Task: estimate the HSE06 result for a MnNbTaB4(0 1 0) slab (Imm2, no. 44) (6.4 Å thick film) (remark: doubtful).
Answer: work function 4.6 eV

Q: What does r²SCAN+D3(BJ) give for a ZrYP2(10-10) slab (R-3m, no. 166) (6.6 Å thick film)?
A: The work function is 3.8 eV.